{"formula": "AlI3 dissociation into AlI2 and I on Ni2Al3(10-11)", "xc": "non-spin-polarized r2SCAN+rVV10//rev-vdW-DF2", "remark": "the same calculation in rev-vdW-DF2 missed its lab check; these minima needn't be the lowest", "forward barrier from the local minimum just before the transition state [eV]": 0.326, "reverse barrier from the local minimum just after the transition state [eV]": 0.189}